First-principles data

## NiPtGe (nickel platinum germanide) (Pnma)
r²SCAN results
elastic bulk modulus: 190 GPa
shear modulus: 45 GPa
elastic modulus (E): 125 GPa

## crystal of GaAs with zinc doping of 10^17 per cm³, thermally annealed at 600 °C following 1000 °C growth at anion share 0.37 under hydrogen at 10^−4 bar
HSE (33% exact exchange) defect energies in mass action results
remark: an upper limit
decimal logarithm of the compensation charge density in cm⁻³: 12